Calculated properties

* Si-I, interstitial Os (Osᵢ), charge 0, spin 1, about Td symmetry, nucleus: Si with 4 Si at 2.32 to 2.35 Å, 4.78 Å from the atom with the most spin, mean of 4 alike: r2SCAN on HSE06 geometries spin density integrated over the atom's Voronoi cell 0.002 electrons